Calculated properties

crystal; symmetry; experiment; method; remark; ΔHf [eV/atom]
WLu6O12; R-3, rhombohedral; -; GGA-PBEsol; -; -3.39
AlInB2P4; I-42m, tetragonal; -; LAK; -; -0.17
Ga5N3As2; C2, monoclinic; -; r²SCAN; -; -0.34
ZrHfO4; P4/nmm, tetragonal; -; r²SCAN; -; -3.80
RuTiSc; Pmmm, orthorhombic; -; r²SCAN-L; -; -0.40
Pt7Ir2; P-31m, trigonal; -; GGA-PBEsol; -; 0.05
LaYO3; Imma; -; WC; doubtful: it includes the strain energy of another functional's geometry; -3.61
NiAgCuAl; Pmmm; -; OFR2; -; -0.14
In2AgLiSe4; Ama2, orthorhombic; -; r²SCAN; -; -0.74
AlNi3; Cmmm, orthorhombic; AlNi3 (L1_2, Pm-3m): formation enthalpy -36.6 kcal/mol, or -0.397 eV/atom; optB88-vdW; doubtful: it includes the strain energy of another functional's geometry; -0.37
AlPd3; I4/mmm, tetragonal; -; rSCAN; doubtful: it includes the strain energy of another functional's geometry; -0.62
Hf2TeSeH2Br2; Pm, monoclinic; -; DFT-LDA; doubtful: it includes the strain energy of another functional's geometry; -1.23
K2TeCl4Br2; I4/mmm; -; OFR2; -; -1.31
GeSn3S5Te3; P3m1, trigonal; -; HSE06+D3(BJ); doubtful: it includes the strain energy of another functional's geometry; -0.26
Pb2Ir3Sc2; R3m, rhombohedral; -; MACE-MPA-0 (machine-learned potential); -; -0.42
Ni7Ge; Fm-3m; -; HSE; doubtful: it includes the strain energy of another functional's geometry; -0.21
Pb2In4AgLiSr2; Amm2, orthorhombic; -; r²SCAN; -; -0.42
VMn3Te8; R-3m; -; rev-vdW-DF2; -; -0.20
SnLi8; I4/mmm, tetragonal; -; HSE; doubtful: it includes the strain energy of another functional's geometry; -0.18
In3Fe2Mn; P4/mmm, tetragonal; -; PET-OMat-S (machine-learned potential); not the ground state; 0.28
SrGeF6; R-3m, rhombohedral; -; HSE; -; -3.19
CuFe2Cr; I4/mmm, tetragonal; -; MACE-MPA-0 (machine-learned potential); -; 0.17
Ni2Co4Nb5Ti; Imm2, orthorhombic; -; TM; doubtful: it includes the strain energy of another functional's geometry; -0.15
Fe3Pt2PdNi6; Pmm2; -; HSE; -; -0.35
SrAuBi; P63/mmc; -; HSE; -; -0.82
ZrSe2; P4/nmm, tetragonal; -; DFT-LDA; doubtful: it includes the strain energy of another functional's geometry; -1.13
Pd5Si; P-62m, hexagonal; -; PET-OMat-S (machine-learned potential); -; -0.28
Ga4Cu4SeSTe6; Pm, monoclinic; -; BEEF-vdW; doubtful: it includes the strain energy of another functional's geometry; -0.08
Zn2Cd2KAs3; R-3m, rhombohedral; -; vdW-DF-cx; -; -0.22
RuMo8; I4/mmm, tetragonal; -; RPA@r²SCAN; -; 0.07
ScBaP2O8; P-3m1, trigonal; -; vdW-DF-cx; -; -2.73
In2Si2S5O; Cm; -; HSE; -; -0.79